tetragonal NbAs (niobium arsenide) (I4_1md), free-standing (112) nanofilm (thickness 1.81 nm), 16 atomic layers, unlike faces with the top one Nb-terminated, in a competing spin state with moments of up to 0.91 μB that sum to 1.54 μB by r²SCAN (remark: magnetic here, unlike the bulk, perhaps spuriously; functionals differ widely on its moments; the density wasn't fully converged) → energy per 32-atom cell above the magnetic state with local moments of up to 0.92 μB totaling 1.96 μB 0.002 eV